First-principles data

Formula	Space group	System	Theory	Result
indium gallium oxide (InGa3O6)	P-1, no. 2	interstitial selenium (Se(i))	r2SCAN, against HSE06's band edges	defect's donor level, below the conduction-band bottom 1.63 eV; defect's deepest level, from the nearer band edge 1.81 eV
orthorhombic ZnSb	Pbca	-	r2SCAN+rVV10	net magnetic moment 0.00 μB/atom
potassium lithium bismuth sulfide (KLiBi2S4)	R-3m, no. 166	(01-18) surface plane	band alignment in G0W0 (on r2SCAN's bands)	ionisation energy by G0W0 at the most stable face 5.46 eV; electron affinity by G0W0 at the most stable face 3.12 eV
WFe2 intermetallic	P63/mmc, no. 194	-	DFT-r2SCAN	density 12.68 g/cm³; energy above competing phases 133 meV/atom; cohesive energy 5.63 eV/atom; states at Fermi level 0.66 per eV per atom